Calculated properties

1. 3C-SiC [F-43m], B on C's site next to B on Si's site, 3C polytype, charge +1, spin 1/2, about Cs symmetry, nucleus: Si with 3 C at 1.85 to 1.88 Å and 1 B at 1.99 Å, 1.99 Å from the atom with the most spin, mean of 2 alike: PBEsol on HSE06 geometries (remark: probably depends on the cell's size; the isotropic part lacks core polarization) isotropic ²⁹Si hyperfine coupling a -2.07 MHz, axial ²⁹Si hyperfine coupling b (A∥ = a + 2b) -8.20 MHz